Calculated properties

Q: What does DFT (r2SCAN) give for InTiTaO6 [P42nm]?
A: The integrated molar absorption coefficient of the strongest IR line is 4586 km/mol per formula unit, the volume-normalized sum of all IR mode intensities is 147.39 km/mol per Å³, the strongest IR peak intensity normalized to the sum of all IR intensities is 30 % and the highest Γ-point phonon frequency without LO–TO splitting is 836 cm^-1.